Computed values

GeSi$_{9}$ (I-4, tetragonal), same cell size and shape as SnSi$_{9}$
functional: GFN1-xTB (tight binding)
remark: doubtful
electron effective mass: 0.39 m0

AlB$_{3}$N$_{2}$P$_{2}$ (P-6m2, hexagonal)
functional: r²SCAN+rVV10
electron effective mass: 0.32 m0

NaLiSe (F-43m, cubic), (001)-plane biaxial strain: -0.75%
functional: PBE
electron effective mass: 0.26 m0

Tl2TeCl6 (Fm-3m), +2% uniaxial strain along [001], other dimensions held
functional: PBEsol
electron effective mass: 0.45 m0

ZrTiO4 (Cm), +2% biaxial strain in the (001) plane
functional: PBEsol
electron effective mass: 1.05 m0

K$_{2}$BiSbS$_{4}$ (C2/m, monoclinic)
functional: PBEsol
electron effective mass: 0.24 m0

alpha-molybdenum ditelluride, [1-100] axis strained uniaxially by +3.6%
functional: rVV10
remark: doubtful
electron effective mass: 0.61 m0

lanthanum metaborate (C2, monoclinic)
functional: PBE
remark: doubtful
electron effective mass: 3.42 m0

MgZnSe$_{2}$ (R3m, rhombohedral)
functional: PBEsol
electron effective mass: 0.12 m0

Cd2SSe (Cm)
functional: PBEsol
electron effective mass: 0.08 m0

Ba$_{2}$TiSnO$_{6}$ (P4/mmm, tetragonal), (100)-plane biaxial strain: -0.8%
functional: PBEsol
remark: doubtful
electron effective mass: 0.65 m0

BaCaZr$_{2}$O$_{6}$ (P4/mmm, tetragonal)
functional: mBJ
electron effective mass: 0.61 m0

MgCd$_{2}$SSe$_{2}$ (Imm2, orthorhombic)
functional: AM05
electron effective mass: 0.14 m0

Mg$_{3}$ZnO$_{4}$ (Cmmm, orthorhombic), -2.4% axial strain along [010] at fixed cross-section
functional: PBE+D3(BJ)
electron effective mass: 0.31 m0

PbBi$_{2}$HfO$_{6}$ (Pmm2, orthorhombic)
functional: r2SCAN
electron effective mass: 0.57 m0

In$_{3}$Al$_{2}$GaP$_{3}$As$_{3}$ (Cm, monoclinic)
functional: PBE
electron effective mass: 0.06 m0

tin nitride (I-43d, cubic)
functional: r2SCAN
electron effective mass: 0.09 m0

BaMgFeH$_{6}$ (F-43m, cubic)
functional: PBEsol
electron effective mass: 1.00 m0

Sn$_{3}$GeO$_{8}$ (P2, monoclinic)
functional: PBEsol
electron effective mass: 0.18 m0

Hf$_{2}$Zr$_{3}$O$_{10}$ (I4/mmm, tetragonal), +3.6% (001) biaxial strain, out-of-plane dimension fixed
functional: PBEsol
electron effective mass: 0.83 m0

Pb2F2ClBr (P4mm), +3% uniaxial strain along [100]
functional: PBE
electron effective mass: 0.45 m0

orthorhombic ZnSiN2 (Pna21), -3% uniaxial strain along [001], other dimensions held
functional: PBEsol
electron effective mass: 0.35 m0

WSeTe (P-6m2, hexagonal), +3% (0001) biaxial strain, out-of-plane dimension fixed
functional: vdW-DF-cx
remark: doubtful: the gap is so narrow that the bands may be inverted
electron effective mass: 0.46 m0

SnGe$_{3}$O$_{8}$ (Cmmm, orthorhombic), [010] axis strained uniaxially by +1.2%
functional: revPBE+D3(BJ)
electron effective mass: 0.19 m0

lanthanum yttrium oxide (P2$_{1}$/m, monoclinic)
functional: PBEsol
electron effective mass: 1.14 m0

PbCd$_{4}$Se$_{5}$ (Imm2, orthorhombic)
functional: vdW-DF2
remark: doubtful
electron effective mass: 0.60 m0

CdSnO$_{2}$ (P2$_{1}$/m, monoclinic)
functional: PBE+D3(BJ)
electron effective mass: 0.42 m0

BaSrZr$_{2}$O$_{6}$ (Pmm2, orthorhombic), (001)-plane biaxial strain: -1.5%
functional: PBEsol
electron effective mass: 0.64 m0

HfZrSeS$_{3}$O$_{2}$, freestanding sheet, in-plane ε$_{xx}$ = ε$_{yy}$ = +1%
functional: PBEsol
electron effective mass: 0.83 m0

sodium carbonate (C2/m, monoclinic), [001] axis strained uniaxially by +3%
functional: PBEsol
electron effective mass: 0.61 m0

SnGeSi$_{2}$O$_{8}$ (Pmmm, orthorhombic), +1.5% axial strain along [010] at fixed cross-section
functional: revPBE+D3(BJ)
electron effective mass: 0.27 m0

SnGeS$_{4}$ (I-4, tetragonal), +2.4% axial strain along [100] at fixed cross-section
functional: mBJ
electron effective mass: 0.58 m0